(101) surface of α-cristobalite SiO2 with 4.9 Q³ silanols/nm², band of the bend of CH bonded to two C and Ru (mixed with the C-C stretch of CH bonded to two C and Ru; the 4th highest in wavenumber of 5 such; 2 modes per cell) at the reacting site before the step O-Ru(C5H5)* + H2O + H2O → O-Ru(OH)* + CpH + H2O (earlier: RuCp2 binds at O-H and loses Cp as CpH), supercell cross-section 1.6 nm² | r2SCAN+rVV10 (remark: such values missed their lab check in r2SCAN+rVV10) | harmonic vibrational frequency of the band's lowest mode 989 cm^-1 | position of the band's highest-lying mode in the harmonic approximation 1011 cm^-1